{"formula": "hexagonal Sr5Ga2Al3Sn", "sg": "P-6m2, hexagonal", "xc": "r2SCAN", "avg. Bader vol. (Sr) [Å^3]": 21.9, "avg. Bader vol. (Ga) [Å^3]": 35.9, "avg. Bader vol. (Al) [Å^3]": 22.2, "avg. Bader vol. (Sn) [Å^3]": 60.5}
{"formula": "monoclinic Rb2MnNp2S6", "sg": "C2/m, monoclinic", "xc": "r2SCAN+rVV10", "avg. Bader vol. (Rb) [Å^3]": 28.3, "avg. Bader vol. (Mn) [Å^3]": 12.4, "avg. Bader vol. (Np) [Å^3]": 19.0, "avg. Bader vol. (S) [Å^3]": 31.8}